First-principles data

When ZrTi₂C₃ (zirconium titanium carbide) (No. 164) is calculated with DFT-r2SCAN, the theoretical band gap is 0.00 eV.